Compound	Space group	Theory	Remark	Net magnetic moment [μB/atom]
Ti2InO	P63/mmc	r2SCAN+rVV10	-	0.00
MgZnBe2Te4	C2221	r2SCAN+rVV10	-	0.00
YGaF6	R-3	DFT (r2SCAN)	-	0.00
MnCo3Al2	P4/mmm	DFT (r2SCAN)	-	0.00
Al16Hf6GeSiO40	Pmm2	r2SCAN0	-	0.00
Li8Ca5MgSi4N12	P2/m	DFT (r2SCAN)	-	0.00
Ba5V3O13	P-3	r2SCAN+U	-	0.00
Ag3Co3MnO8	P2/m	r2SCAN+U+rVV10	the magnetic order is undecided	0.20
Dy2CF2	P4/nmm	r2SCAN+rVV10	4f moments left out	0.00
W10Ge2C9	P-6m2	DFT (r2SCAN)	-	0.00
Pb4Rh6O19	I23	DFT (r2SCAN)	the magnetic order is undecided	0.00
Cu2Sc2O5	Pna21	r2SCAN+U+rVV10	-	0.00
Bi3Cu3O11	Pn-3	DFT (r2SCAN)	-	0.24
FeNi3Si4	R3	DFT (r2SCAN)	-	0.00
cubic perovskite BaNbO3	Pm-3m	DFT (r2SCAN)	-	0.00
LaNi2As2	I4/mmm	DFT (r2SCAN)	-	0.00